GaAs (space group F-43m, cubic), ISF lying in the (111) plane, free-hole density of 10×10²⁰ /cm³ by PBEsol on r2SCAN geometries (remark: not checked against measurements) => planar fault energy 46.2 mJ/m²
InPd<sub>2</sub>La (space group P6<sub>3</sub>/mmc, hexagonal), r2SCAN-relaxed structure by r2SCAN + spin-orbit coupling => G/A (ballistic) across (0001) 0.346 ×10¹⁵ S/m², G/A (ballistic) across (10-10) 0.582 ×10¹⁵ S/m², G/A (ballistic) across (11-20) 0.573 ×10¹⁵ S/m², G/A (ballistic) across (10-11) 0.558 ×10¹⁵ S/m²